Calculated properties

r2SCAN gives Si replacing La adjacent to a missing O atom in hexagonal lanthana (P-3m1, trigonal) (charge +1, at a 4-fold site of O, C1 but nearly Cs symmetry, local vibrational mode: the 2nd highest of 3) (remark: its lab check passed, but had no case like this) a harmonic vibrational wavenumber of 693 cm-1 and a wavenumber ν̃ in the harmonic approximation (Si-30 replacing Si-28 on the defect's Si site) of 688 cm-1.
PBEsol predicts that the band of the O-H stretch of OH bonded to Si (3 modes per cell) at the reacting site before the step O-H* + SiMe3(NMe2) → O-SiMe3* + HNMe2 on Si0.5Ge0.5(100) dimer row with OH on Si and H on Ge in every dimer, alternating side to side (1.2 nm² cell) (remark: one random arrangement of the alloy) has a harmonic band position averaged over modes with intensities as weights of 3692 cm-1.
HSE06 at r²SCAN's lattice predicts that Si replacing In adjacent to a missing In atom in CuAu-type InGaAs2 (In and Ga in alternate (001) planes (the real alloy is mostly random), charge -1, Cs symmetry, local vibrational mode: the highest of 3) has an ω_harm (64-site cell, 1 k-point) of 370 cm-1.
r²SCAN+rVV10 gives the band of the C-C stretch of CH bonded to two C, Mo and Pt (mixed with the bend of CH bonded to two C and three Mo; the higher in wavenumber of 2 such; one mode per cell) at the reacting site after the step Pt(MeCp)Me3 → Pt(MeCp)Me2* + Me* on pristine Mo(110) slab (1.1 nm² cell) (remark: such values missed their lab check in r2SCAN+rVV10; other bonds also changed, which the equation doesn't show; the product may have lower forms) an ω_harm of 860 cm-1.